Calculated properties

r²SCAN+rVV10 run on MnBrCl (Pmmn), (001) surface finished: specific surface energy = 0.1 J m⁻²
DFT (r2SCAN) run on Li2Na2O6TeZn (Fddd, No. 70) finished: mean atomic volume = 11 Å^3/atom
r²SCAN+rVV10 run on Mg3SSe2 (C2, No. 5) finished: computed band gap = 3.5 eV
DFT (r2SCAN) run on Ge5S8Te2 (P-4, No. 81) finished: ρ = 2.57 g/cm^3, decomposition energy (negative if stable) = 24 meV per atom, cohesive energy per atom = 3.48 eV/atom
derived from HSE06, and from the study of self-trapping (r²SCAN+rVV10, with the carrier's self-interaction removed), with any spin-orbit correction run on BBr7F4GaRb7 (R3m, No. 160) finished: computed separation of the self-trapped hole level from the CBM (any SOC correction included in the gap) = 1.76 eV
r²SCAN+rVV10 run on Hg3Te2S (P-4m2) finished: formation enthalpy = -0.2 eV/atom
DFT (r2SCAN) run on tungsten molybdenum rhenium silicide (W3Mo3Re2Si16) (Pmmm, No. 47) finished: ρ = 8.65 g/cm^3, decomposition energy (negative if stable) = 33 meV per atom, cohesive energy per atom = 5.80 eV/atom, density of states at the Fermi level = 0.22 per eV per atom
DFT (r2SCAN) run on Ca6Au5 intermetallic (Immm, No. 71) finished: formation enthalpy = -0.8 eV/atom
DFT (r2SCAN) run on FeNi11Ga2Al2 intermetallic (P4/mmm, No. 123) finished: formation enthalpy = -0.3 eV/atom
DFT (r2SCAN) run on MnFe6Co intermetallic (R-3m, No. 166), (01-15) surface plane finished: WF = 4.1 eV
r²SCAN+D4 run on GeSe (germanium selenide) (Pnnm, No. 58) finished: total magnetic moment per atom = 0.0 μB/atom
r²SCAN+rVV10 run on La4YON4 (C2/m) finished: mean atomic volume = 17 Å^3/atom
DFT (r2SCAN) run on Sc3GaO6 (Ia-3), (111) surface finished: ionization potential = 6.5 eV
DFT (r2SCAN) run on Ta3Ru8Al5 intermetallic (I4/mmm, No. 139) finished: shear modulus G = 130 GPa, tensile modulus = 332 GPa
DFT (r2SCAN) run on MoSb2S (P21/m), (001) surface (remark: perhaps lowered by a distortion) finished: specific surface energy = 0.5 J m⁻²
DFT (r2SCAN) run on lutetium scandium arsenide (LuScAs2) (R-3m, No. 166) finished: bulk elastic modulus = 89 GPa
hybrid DFT (HSE06) run on LiReN2 (P63/mmc) finished: computed smallest direct gap = 2.98 eV, computed band-gap energy (incl. SOC) = 0.78 eV, ρ = 10.16 g/cm^3, decomposition energy (negative if stable) = -192 meV per atom
r²SCAN+rVV10 run on Al4RbSb3Te2 (P-4m2, No. 115) finished: shear modulus G = 22 GPa, tensile modulus = 56 GPa
DFT (r2SCAN) run on barium yttrium germanide (BaYGe) (P4/nmm, No. 129) finished: ρ = 4.99 g/cm^3, cohesive energy per atom = 4.03 eV/atom, density of states at the Fermi level = 0.246 per eV per atom
r²SCAN+rVV10 run on Hg2In8SnSe3S13 (R3m), interstitial Ag finished: partial atomic volume of a single added Ag atom = 21.7 Å3, change in total magnetic moment of the cell on adding one Ag atom = 0.00 Bohr magnetons
r²SCAN+rVV10, averaged at 300 K run on Al4Ge3Sb4SiO24 (Pmm2) finished: average effective mass of holes = 1.50 m0
DFT (r2SCAN) run on sodium ruthenium oxide (NaRuO3) (Pn-3, No. 201) finished: site magnetic moment (max.) = 1.38 Bohr magnetons, magnetisation μ_0M = 0.00 T, energy gain of the FM state over the most stable alternative spin configuration = -159 meV per magnetic atom
DFT (r2SCAN) run on tantalum iridium germanide (TaIr4Ge) (Cmmm, No. 65), (0 1 0) surface plane finished: WF = 4.7 eV
r²SCAN+rVV10 run on PbBiScO6 (P42nm) finished: formation enthalpy = -1.8 eV/atom
r²SCAN+D4 run on AsO6SbSi (P312, No. 149) finished: formation enthalpy = -1.9 eV/atom
DFT (r2SCAN) run on Au3CaCuSi4Y3 (C2/m, No. 12), neutral Cu vacancy (VCu), under copper-rich conditions finished: E_form = 1.6 eV
DFT (r2SCAN) run on CdZnF4 (I41/a), (101) surface (remark: perhaps lowered by a distortion) finished: specific surface energy = 0.6 J m⁻²
DFT (r2SCAN) run on Cu2Mn4SSe6Te (R-3m, No. 166) finished: total magnetic moment per atom = 1.0 μB/atom
DFT (r2SCAN) run on hafnium thallium carbide (Hf4Tl3C2) (P-6m2, No. 187) finished: shear modulus G = 72 GPa, tensile modulus = 179 GPa
hybrid DFT (HSE06) run on zinc beryllium selenide (ZnBe3Se4) (P3m1, No. 156) finished: computed band gap = 3.5 eV
r²SCAN+rVV10 run on Cu4SeTe5 (Pmmn, No. 59) finished: shear modulus G = 14 GPa, tensile modulus = 39 GPa
DFT (r2SCAN) run on Al4Hf4La5O24Sr3 (R3, No. 146) finished: formation enthalpy = -3.6 eV/atom